## tetragonal LaCoNiAs2(101) slab (P4/nmm, No. 129), without spin polarization
DFT-r2SCAN results
work function φ: 2.87 eV